| crystal | space group | system | method | remark | result | experimental value |
|---|---|---|---|---|---|---|
| BeZnS2 | I-42d | - | DFT-PBE | - | bulk modulus 80 GPa | - |
| lithium niobate-type ZnGeO3 | - | -1% biaxial strain in the (0001) plane | PET-MAD-S 1.6 (machine-learned potential) | - | energy relative to the unstrained cell 3.026 meV/atom; mean in-plane stress, positive in tension -5.189 GPa | - |
| Si2CGe | P3m1 | +2% biaxial strain in the (10-10) plane | DFT (LDA) | - | density of states within about 0.2 eV of the Fermi level 0.242 states/eV per atom; energy relative to the unstrained cell 8.582 meV/atom; mean in-plane stress, positive in tension 4.678 GPa | - |
| CdZnF4 | Cmmm, orthorhombic | -2% uniaxial strain along [100] | DFT-PBEsol | - | mean electronic relative permittivity 2.619; long-wavelength refractive index (mean over directions) 1.618 | - |
| K2TaNbO6 | Fm-3m, cubic | - | DFT-r2SCAN | - | formation energy -2.85 eV/atom | - |
| Hf4CN2 | I4/mmm, tetragonal | - | DFT-PBE | doubtful: it includes the strain energy of another functional's geometry | energy relative to the I-4m2 order -28.63 meV/atom | - |
| MnNiH4 | Cmmm | - | DFT-PBE | - | volume 6.9 Å³/atom | - |
| WTeMoO9 | P3m1, trigonal | +3% shear strain between [0001] and [1-100] | DFT-PBEsol | doubtful | electron effective mass 0.72 m_e | - |
| GaPO4 | I-4 | - | DFT-r2SCAN | - | density 3.049 g/cm³; mean distance to the nearest neighbour 1.580 Å; lattice constant a 4.914 Å; lattice constant c 7.430 Å; mean distance from the Ga site to its 4 nearest neighbours 1.826 Å | GaPO4 (P3121): density 3570 kg/m³ |
| GeMo2SnTe6 | R3, rhombohedral | -1% biaxial strain in the (0001) plane | DFT (LDA) | - | density of states within about 0.2 eV of the Fermi level 1.328 states/eV per atom; largest spin moment on one atom 0.000 μB | - |
| NaLiMo2O4 | C2/m, monoclinic | +0.8% biaxial strain in the (100) plane | DFT-PBEsol | - | volume 9.9 Å³/atom | - |
| HfZr3O8 | Pmm2 | +2% biaxial strain in the (010) plane | DFT-PBE | - | lattice constant a 3.690 Å; lattice constant b 7.120 Å; lattice constant c 5.384 Å; density 6.811 g/cm³; mean distance to the nearest neighbour 2.065 Å; shortest distance from O to its first shell of neighbours 2.052 Å | - |